DFT results

We ran r2SCAN meta-GGA on ZrV2O5 (Cmcm) and found that its largest atomic moment is 1.46 μB, its magnetisation is 0.00 T and its lead of parallel spins over the best other order is -11 meV per magnetic atom.
When Mg3NiO4 (I4/mmm) is calculated with DFT (PBEsol), the largest atomic moment is 1.34 μB, the magnetisation is 0.00 T and the lead of parallel spins over the best other order is -268 meV per magnetic atom.
When La3TiO6 (Cmc21) is calculated with r²SCAN+U (remark: the magnetic order is undecided), the largest atomic moment is 0.62 μB, the magnetisation is 0.07 T and the lead of parallel spins over the best other order is 0.0 meV per magnetic atom.
We ran r²SCAN+rVV10 on VPt2Sb3 (Imm2) and found that its largest atomic moment is 1.60 μB, its magnetisation is 0.02 T and its size of the spin polarisation at Fermi level is 6 %.
We ran r²SCAN+U on Ni2Ga2O5 (Pmma) and found that its largest atomic moment is 1.68 μB, its magnetisation is 0.00 T and its lead of parallel spins over the best other order is -84 meV per magnetic atom.
We ran r²SCAN+U+rVV10 on CoSn2O2F3 (Pc) and found that its largest atomic moment is 2.63 μB and its lead of parallel spins over the best other order is -12.5 meV per magnetic atom.
We ran r2SCAN meta-GGA on VMnIn2 (P4/mbm) and found that its largest atomic moment is 4.10 μB, its magnetisation is 0.00 T, its size of the spin polarisation at Fermi level is 0.00 % and its lead of parallel spins over the best other order is -200 meV per magnetic atom.
We ran r2SCAN meta-GGA on Li8Zn2Ni6O15 (I4/mmm) and found that its largest atomic moment is 0.61 μB, its magnetisation is 0.00 T, its size of the spin polarisation at Fermi level is 0.00 % and its lead of parallel spins over the best other order is -61 meV per magnetic atom.
We ran r²SCAN+U on orthorhombic perovskite CaVO3 and found that its largest atomic moment is 0.75 μB, its magnetisation is 0.00 T and its lead of parallel spins over the best other order is -29 meV per magnetic atom.
When CuMgCrTe3 (P-31m) is calculated with r²SCAN+rVV10, the largest atomic moment is 3.24 μB, the magnetisation is 0.00 T and the lead of parallel spins over the best other order is -2 meV per magnetic atom.
We ran r²SCAN+rVV10 on ZnFeAuSe3 (Pmn21) (remark: the magnetic order is undecided) and found that its largest atomic moment is 3.20 μB, its magnetisation is 0.00 T, its size of the spin polarisation at Fermi level is 3 % and its lead of parallel spins over the best other order is -179.7 meV per magnetic atom.
We ran r2SCAN meta-GGA on Co3Au (Pbcm) and found that its largest atomic moment is 2.02 μB and its size of the spin polarisation at Fermi level is 64 %.
We ran r²SCAN+U on CuNiCoFeO4 (P4/nmm) and found that its largest atomic moment is 3.61 μB, its magnetisation is 0.00 T, its size of the spin polarisation at Fermi level is 0.00 % and its lead of parallel spins over the best other order is -48 meV per magnetic atom.
When Mn2Ga (D0_22, I4/mmm) is measured, the saturation magnetisation is 0.59 T (298 K). We ran r2SCAN meta-GGA on Mn2Ga (I4/mmm) and found that its largest atomic moment is 3.68 μB, its magnetisation is 0.00 T, its size of the spin polarisation at Fermi level is 0.00 % and its lead of parallel spins over the best other order is -24 meV per magnetic atom.
We ran r²SCAN+U on CaMnAl2O6 (P21/c) and found that its largest atomic moment is 2.60 μB and its lead of parallel spins over the best other order is -5 meV per magnetic atom.
We ran r²SCAN+U on Ni2FeOsO6 (R3) and found that its largest atomic moment is 3.86 μB, its magnetisation is 0.23 T and its lead of parallel spins over the best other order is -10 meV per magnetic atom.